DFT results

Hf<sub>2</sub>Ru<sub>3</sub>In [P4/mmm, tetragonal] | r²SCAN | absorption cross section per unit volume of a small sphere in water from 400 to 700 nm 9.1 μm²/μm³ | absorption cross section per unit volume of a small sphere in water from 700 to 1350 nm 5.8 μm²/μm³
La<sub>2</sub>NiZn [P2<sub>1</sub>/m, monoclinic] | r²SCAN | formation energy -0.28 eV per atom
PdGe [P63/mmc] | r²SCAN | closest Pd–Ge contact distance 2.56 Å
CsKNpS<sub>3</sub> [C2/c, monoclinic] | r²SCAN+rVV10 shifted to the HSE06 gap | RI at 589 nm (almost normal to the bc plane) 1.97 | real part of the refractive index for E ∥ b at 589 nm 2.19 | 589 nm refractive index for polarization 7° off the c-axis 2.56
La2AgAu3In4 [P-4m2] | r²SCAN | formation energy -0.62 eV per atom
La2Y6Mg [Pnnm] | r²SCAN | formation energy 0.06 eV per atom
Nb2Ge [Pnma] | r²SCAN | resistivity–mean free path product along the worst axis 27.9 ×10⁻¹⁶ Ω m²
Sn3GeO8 [Immm], 119Sn Mössbauer spectrum | r²SCAN | average Mössbauer isomer shift (IS) referenced to CaSnO<sub>3</sub> or SnO<sub>2</sub> 0.04 mm/s
Y2Au2Bi [P4/mbm] | r²SCAN+rVV10 | real relative permittivity (n² − k²) at 633 nm -6.7 | imaginary part of the dielectric function at 633 nm 21
La<sub>3</sub>AlGe [Fmmm, orthorhombic] | r²SCAN | calculated density 5.99 g/cm³
Ca<sub>2</sub>CoZrO<sub>6</sub> [P2<sub>1</sub>/c, monoclinic] | r²SCAN+U | average Bader volume of Ca 11.4 Å^3 | average Bader volume of Co 6.6 Å^3 | average Bader volume of Zr 9.7 Å^3 | average Bader volume of O 12.5 Å^3
La<sub>14</sub>Co<sub>3</sub>Au<sub>6</sub> [P3m1, trigonal] | r²SCAN | electron occupation of the 5d subshell per gold atom 9.5 | gold 5d band centre (filled states only, Fermi level at zero) -5.11 eV